Computed values

r2SCAN on r2SCAN+rVV10 geometries predicts that α-cristobalite SiO2(101) with 2.4 OSiMe3 and 2.4 OH per nm² (remark: one of several forms of this termination) has an electronic dielectric constant (in the middle of a thin slab, along its normal) of 2.2. r2SCAN on r2SCAN+rVV10 geometries gives hydroxyl-covered monoclinic HfO2(001) with a bridging OH density of 7.6 × 10¹⁴ cm⁻² an electronic dielectric constant (in the middle of a thin slab, along its normal) of 4.3.